DFT results

Formula; Symmetry; Case; Theory; Result
BaB2SiS6; P1; -; PBEsol; "lowest optical phonon at the zone centre (negative if imaginary) 80.74 cm⁻¹; mean electronic relative permittivity 6.220; long-wavelength refractive index (mean over directions) 2.494"
MgIrCu2; P4/mmm; -; LDA; lowest optical phonon at the zone centre (negative if imaginary) 166.3 cm⁻¹
B19 CdAu; Pmma; on the lattice of ZrAu; r2SCAN; "density of states within about 0.2 eV of the Fermi level 0.292 states/eV per atom; mean Fermi velocity 12.47 10⁵ m/s; Drude plasma energy (mean over directions) 9.011 eV; resistivity times mean free path, ρλ (mean over directions) 8.826 10⁻¹⁶ Ω m²"
MgSr2P2; Cmc2_1; -; rev-vdW-DF2; volume 27.0 Å³ per atom